Computed values

Crystal, System, Method, Remark, Net s spin on the atom (in its PAW sphere) [electrons], Net p spin on the atom (in its PAW sphere) [electrons], Net d spin on the atom (in its PAW sphere) [electrons]
a-InGaZnO₄ model prepared by cooling at 3 K/ps, "Zn atom (neighbours O at 1.90, 1.94, 1.99 and 2.33 Å; H at 1.81 Å; nearest metal Zn at 2.78 Å; 1.81 Å from the defect) at interstitial H (charge 0; as H on metal; nearest metals Zn at 1.8 Å, Zn at 2.1 Å, In at 2.6 Å, Zn at 2.8 Å and In at 3.1 Å)", HSE06 on r2SCAN geometries, a learned potential made the glass; the structure isn't a minimum in HSE06; this form is never the stable one in HSE06, -0.006, 0.022, 0.045